First-principles data

compound & space group & theory & result \\
\hline
FeNb₅O₁₄ & C2/m, No. 12 & hybrid DFT (HSE06) & theoretical least direct gap 3.39 eV \\
MnFeRu₂Al₂ & P4/mmm, No. 123 & DFT (r2SCAN) & density 7.65 g/cm³; energy above competing phases 149 meV/atom; cohesive energy 4.98 eV/atom; states at Fermi level 0.44 per eV per atom \\
Cr₃VS₈ & P6₃/mmc, No. 194 & DFT (r2SCAN) & magnetic moment 0.00 μB/atom \\
Ba2GeSiP4 & P1 & DFT (r2SCAN) & theoretical least direct gap 0.48 eV \\
Co4GeSi & Pbam & DFT-PBEsol & largest atomic moment 0.87 μB; magnetisation 0.27 T; size of the spin polarisation at Fermi level 1 %; lead of parallel spins over the best other order 7 meV per magnetic atom \\
Zn₃CoTe₅ & Pmn2₁, No. 31 & r2SCAN+rVV10 & volume 26.0 Å³/atom \\
GaTa₃N₆ & P1, No. 1 & DFT (r2SCAN) & volume 12.5 Å³/atom \\
ordered Mg₀.₂₅Hg₀.₇₅O & C2, No. 5 & r2SCAN+rVV10 & volume 13.9 Å³/atom \\
(111) BaCa₂LaMnFeNb₂O₁₂ surface & Cc, No. 9 & DFT (r2SCAN) & surface energy 1.04 J/m2 \\
Ge2SiO6 & P42/mnm & DFT (r2SCAN) & bulk modulus 271 GPa \\
La₁₁CoNiSb₁₀Te & P1, No. 1 & DFT (r2SCAN) & volume 32.6 Å³/atom \\
AlCr₂TiN₄ & P3m1, No. 156 & DFT (r2SCAN) & volume 9.4 Å³/atom \\